Calculated properties

Calculations on an α-In2Se3-type monolayer of Al2SeTe2 (Se-Al-Te-Al-Te from the bottom) (the polar form is the one with its fourfold metal below, in a form that is polar, but stacked as AbBaC, on the polar form's lattice) with LDA (remark: not checked against measurements; rough, as the gap is nearly or fully closed; the gap closes away from the polar form, so it's sensitive to the k-mesh) yield an energy difference ΔE with respect to the polar phase of -6.10 meV per 5-atom cell.
Calculations on an AlInS$_2$Se monolayer of the α-In$_2$Se$_3$ structure type, stacked S-Al-Se-In-S upward from the bottom (polar form: fourfold metal down, structure: reversed, fourfold metal up, lattice of the polar form) with r²SCAN+rVV10 (remark: not checked against measurements) yield an energy difference ΔE with respect to the polar phase of 148.70 meV per 5-atom cell and a step in the planar-averaged electrostatic potential, upper vacuum minus lower of 1.561 V.
Calculations on α-In$_2$Se$_3$-type Ga$_2$S$_2$Se QL, atomic order S-Ga-S-Ga-Se (bottom first) (the polar form is the one with its fourfold metal below, second-lowest form kept from a search in a 1×1 cell, on the polar form's lattice, space group P3m1) with r²SCAN+rVV10 (remark: not checked against measurements; only roughly relaxed, and may have returned to the polar or another known form) yield an energy difference ΔE with respect to the polar phase of 8.00 meV per 5-atom cell, a magnitude of the electrostatic potential drop across it of 1.26 V and a thickness from atomic positions (z$_{max}$ − z$_{min}$) of 5.99 Å.
Calculations on Ga$_2$SeTe$_2$ quintuple layer of α-In$_2$Se$_3$ type (Te-Ga-Te-Ga-Se from the top) (energy zero: polar form, fourfold metal down, structure: AbCaB, sixfold metals, middle anion centred, lattice of the polar form) with r²SCAN+rVV10 (remark: not checked against measurements; rough, as the gap is nearly or fully closed; the gap closes away from the polar form, so it's sensitive to the k-mesh; the polar form is unstable) yield an energy difference ΔE with respect to the polar phase of 306.68 meV per 5-atom cell.
With LDA, we obtain for an AlInSe$_2$Te monolayer of the α-In$_2$Se$_3$ structure type, stacked Se-Al-Te-In-Se upward from the bottom (switched polar state on its own relaxed lattice, vs. the polar state with its 4-fold metal below) (remark: not checked against measurements; rough, as the gap is nearly or fully closed; the gap closes away from the polar form, so it's sensitive to the k-mesh; the polar form is unstable) an energy difference ΔE with respect to the polar phase of -159.03 meV per 5-atom cell.
Calculations on a Ga$_2$Se$_3$ monolayer (α-In$_2$Se$_3$ prototype) (C2 structure, lowest found in a 1×1 supercell, polar-phase lattice parameters) with r²SCAN+rVV10 (remark: not checked against measurements; only roughly relaxed, and may have returned to the polar or another known form) yield an energy difference ΔE with respect to the polar phase of 35.00 meV per 5-atom cell, a magnitude of the electrostatic potential drop across it of 0.00 V and a thickness from atomic positions (z$_{max}$ − z$_{min}$) of 6.44 Å.
With r²SCAN, we obtain for an In$_2$S$_3$ monolayer (α-In$_2$Se$_3$ prototype) (at +1% biaxial strain, in a form with sixfold metals and the middle anion off-centre, on the polar form's lattice) (remark: not checked against measurements) an energy difference ΔE with respect to the polar phase of 45.59 meV per 5-atom cell.
With r²SCAN, we obtain for an AlInSeTe$_2$ monolayer of the α-In$_2$Se$_3$ structure type, stacked Te-Al-Se-In-Te upward from the bottom (polar form: fourfold metal down, structure: reversed, fourfold metal up, lattice of the polar form) (remark: not checked against measurements) an energy difference ΔE with respect to the polar phase of 305.10 meV per 5-atom cell and a step in the planar-averaged electrostatic potential, upper vacuum minus lower of 1.302 V.